a-In-Ga-O (cation ratio In:Ga = 1:2), Ga atom (bonded to 4 O; 3.66 Å from the defect) at an O vacancy (charge +2; the missing O was bonded to 3 Ga; nearest metals Ga at 2.2 Å, Ga at 2.6 Å, Ga at 2.6 Å, Ga at 3.1 Å and Ga at 3.2 Å); HSE06 on r2SCAN geometries (remark: such values missed their lab check; a learned potential made the glass; includes a lasting rearrangement of the glass); quadrupole coupling C_Q of ⁷¹Ga: 34.1 MHz
a-Ga-Zn-O (cation ratio Ga:Zn = 5:1), Ga atom (bonded to 5 O at 1.85 to 2.05 Å), no defects, quench #5; LAK on r2SCAN geometries (remark: such values missed their lab check; a learned potential made the glass); quadrupole coupling C_Q of ⁷¹Ga: -18.2 MHz
amorphous oxide with a metal composition of In:Ga:Zn = 1:4:1, Ga atom (bonded to 4 O; 3.98 Å from the defect) at interstitial H (charge +1; as a hydroxyl; nearest metals Zn at 2.4 Å, Ga at 2.6 Å, In at 2.7 Å, Ga at 2.9 Å and Ga at 3.3 Å); HSE06 on r2SCAN geometries (remark: such values missed their lab check; a learned potential made the glass); quadrupole coupling C_Q of ⁷¹Ga: -12.9 MHz
amorphous Ga-Zn oxide (Ga:Zn = 2:1), Ga atom (bonded to 4 O; 3.83 Å from the defect) at interstitial H (charge -1; as H on metal; nearest metals Ga at 1.7 Å, Zn at 1.8 Å, Ga at 2.2 Å, Zn at 3.0 Å and Ga at 3.1 Å); HSE06 on r2SCAN geometries (remark: such values missed their lab check; a learned potential made the glass; usually not the lowest form at this charge; the sign means little, as η is near 1); quadrupole coupling C_Q of ⁷¹Ga: 21.1 MHz
a-In-Ga-O (cation ratio In:Ga = 1:5), Ga atom (bonded to 4 O; to 5 O without the defect; 3.94 Å from the defect) at interstitial H (charge -1; as a hydroxyl; nearest metals Ga at 2.6 Å, In at 2.7 Å, Ga at 2.8 Å, Ga at 2.9 Å and Ga at 3.2 Å); LAK on r2SCAN geometries (remark: such values missed their lab check; a learned potential made the glass; metals trap two of the electrons, and in HSE06 such forms are almost never as stable as charge +1; includes a lasting rearrangement of the glass); quadrupole coupling C_Q of ⁷¹Ga: -31.9 MHz